First-principles data

Formula, Space group, System, Method, Volume [Å³/atom]
MgZnO2, P4/mmm, +1.6% (110) biaxial strain, WC, 9.8